Calculated properties

bare Co(0001) surface, surface Co atom (bonded to 9 Co, and to Cl of the adsorbate; 0.1 Å above the adsorbate-free surface's top heavy atom; one of 6 alike) beside reacted BCl3 (split into BCl (on Co) and 2 × Cl (on Co)), adsorbed at a surface density of 1.19 × 10¹⁴ per cm² by RPBE ΔSCF on r2SCAN+rVV10 geometries (remark: its lab check passed, but had no case like this; other products may be lower; about the mean of a spin-split line) => Co 2p3/2 chemical shift referenced to the substrate's own Co 2p3/2 line -0.19 eV
clean CoSi2(111) with the surface stacking sequence Si/Co/Si, surface Co atom (bonded to 7 Si, and to Al of the adsorbate; 0.6 Å below the adsorbate-free surface's top heavy atom) beside intact adsorbed AlCl3, adsorbed at a surface density of 0.91 × 10¹⁴ per cm² by PBEsol ΔSCF on r2SCAN+rVV10 geometries (remark: its lab check passed, but had no case like this) => Co 2p3/2 chemical shift referenced to the substrate's own Co 2p3/2 line 0.16 eV